DFT results

Q: What does r²SCAN+rVV10 give for HfO2 (amorphous, initially bare) after HBr adsorption to a surface coverage of 10.0 per square nanometer (1.20 nm² cell) (remark: a rebuilt layer, which a real surface needn't reach; one patch of a glass that a learned potential made)?
A: The mean Bader charge before the modification (lifted surface O bonded to 3 H of the added atoms) is -1.33 e and the mean Bader charge after the modification (lifted surface O bonded to 3 H of the added atoms) is -1.20 e.